Calculated properties

| crystal | space group | system | functional | result |
|---|---|---|---|---|
| Fe8Co2Si | C2/m, #12 | (101) face | r2SCAN | E_vac − EF 3.97 eV |
| Pt2B | P63/mmc, #194 | - | r2SCAN | rms Fermi velocity 5.37 10⁵ m/s; ħω_p,a 6.15 eV; plasma frequency along the b axis 6.15 eV; c-axis plasma frequency 5.59 eV |